1. ordered PbS0.25Se0.25Te0.5 (P2/m), under +1.8% shear between [100] and [010]: PET-MAD-S 1.6 (machine-learned potential) strain energy E<sub>s</sub> 0.766 meV per atom, shear stress σ<sub>s</sub> 0.434 GPa
2. GaIn<sub>3</sub>S<sub>4</sub>, sheet, strained +0.5% along both in-plane axes: DFT (PBEsol) strain energy E<sub>s</sub> 0.165 meV per atom, avg. in-plane σ<sub>2D</sub> (tension > 0) 0.427 N/m